Calculated properties

[LAK] ZrWN2 (P4/mmm), at 4.5 GPa: density of states within about 0.2 eV of the Fermi level = 0.472 states/eV per atom, mean Fermi velocity = 6.330 10⁵ m/s